CCSD(T)//PBE0-D3(BJ) run on gas-phase reaction YCp2(NMe2) → YCp2 + NMe2 (remark: not checked against measurements; the program warned about an electronic state) finished: BDE_298 = 362.8 kJ mol⁻¹
ωB97M(2)//PBE0-D3(BJ) run on the gas-phase reaction Pt(iPr-fmd)2 → Pt(iPr-fmd) + iPr-fmd, iPr-fmd: N,N'-diisopropylformamidinato (remark: not checked against measurements) finished: BDE_298 = 472.0 kJ mol⁻¹
ωB97M-V//PBE0-D3(BJ) run on gas-phase reaction BiH2(CF3) → BiH2 + CF3 (remark: not checked against measurements) finished: BDE_298 = 206.5 kJ mol⁻¹, Gibbs energy change on reaction at 298 K and 1 bar = 160 kJ mol⁻¹, Gibbs energy change on reaction at 500 K and 1 bar = 128 kJ mol⁻¹, Gibbs energy change on reaction at 700 K and 1 bar = 97 kJ mol⁻¹
ωB97M(2)//PBE0-D3(BJ) run on gas-phase reaction Ru(vtms)(CO)4 → Ru(vtms)(CO)3 + CO, vtms: vinyltrimethylsilane (remark: this method missed its lab check) finished: BDE_298 = 123.1 kJ mol⁻¹
CCSD(T)//PBE0-D3(BJ) run on the gas-phase reaction Nb(NtBu)F3 → Nb(NtBu)F2 + F (remark: not checked against measurements) finished: BDE_298 = 593.5 kJ mol⁻¹
r2SCAN-D4//PBE0-D3(BJ) run on gas-phase reaction CoCp(CO)(SMe2) → CoCp(CO) + Me2S (remark: this method missed its lab check; a ground state's spin is unsure) finished: BDE_298 = 109.5 kJ mol⁻¹
ωB97M(2)//PBE0-D3(BJ) run on gas-phase reaction Zr(iBu)4 → Zr(iBu)3 + iBu (remark: not checked against measurements) finished: BDE_298 = 305.4 kJ mol⁻¹
ωB97M(2)//PBE0-D3(BJ) run on gas-phase reaction Li(thd) → Li + thd, thd: 2,2,6,6-tetramethyl-3,5-heptanedionato (remark: not checked against measurements) finished: BDE_298 = 485.7 kJ mol⁻¹
CCSD(T)//PBE0-D3(BJ) run on the gas-phase reaction Sb(NH2)3 → Sb(NH2)2 + NH2 (remark: not checked against measurements) finished: BDE_298 = 287.8 kJ mol⁻¹
ωB97M(2)//PBE0-D3(BJ) run on gas-phase reaction TiBr(OMe)3 → Ti(OMe)3 + Br finished: BDE_298 = 359.5 kJ mol⁻¹
ωB97M-V//PBE0-D3(BJ) run on the gas-phase reaction AlMe2(vinyl) → AlMe2 + vinyl (remark: not checked against measurements) finished: BDE_298 = 392.6 kJ mol⁻¹, Gibbs energy change on reaction at 298 K and 1 bar = 344 kJ mol⁻¹, Gibbs energy change on reaction at 500 K and 1 bar = 310 kJ mol⁻¹, Gibbs energy change on reaction at 700 K and 1 bar = 276 kJ mol⁻¹
ωB97M-V//PBE0-D3(BJ) run on gas-phase reaction ScCp2(NEt2) → ScCp2 + NEt2 (remark: not checked against measurements; unsure, as CCSD(T) disagrees) finished: BDE_298 = 303.0 kJ mol⁻¹, Gibbs energy change on reaction at 298 K and 1 bar = 235 kJ mol⁻¹, Gibbs energy change on reaction at 500 K and 1 bar = 191 kJ mol⁻¹, Gibbs energy change on reaction at 700 K and 1 bar = 149 kJ mol⁻¹
PBE0-D3(BJ) run on gas-phase reaction NbBr3 → NbBr2 + Br (remark: not checked against measurements) finished: BDE_298 = 354.6 kJ mol⁻¹, ΔS_rxn at 298 K and 1 bar = 119 J/(mol K)
ωB97M(2)//PBE0-D3(BJ) run on the gas-phase reaction AlH3(py) → AlH3 + pyridine, py: pyridine (remark: this method missed its lab check) finished: BDE_298 = 124.9 kJ mol⁻¹
CCSD(T)//PBE0-D3(BJ) run on gas-phase reaction WCl5(NiPr2) → WCl5 + NiPr2 (remark: not checked against measurements; spin-orbit coupling is treated only roughly) finished: BDE_298 = 196.3 kJ mol⁻¹
ωB97M-V//PBE0-D3(BJ) run on gas-phase reaction ZrCp2(OEt)2 → ZrCp2(OEt) + OEt (remark: not checked against measurements) finished: BDE_298 = 391.9 kJ mol⁻¹, Gibbs energy change on reaction at 298 K and 1 bar = 328 kJ mol⁻¹, Gibbs energy change on reaction at 500 K and 1 bar = 283 kJ mol⁻¹, Gibbs energy change on reaction at 700 K and 1 bar = 239 kJ mol⁻¹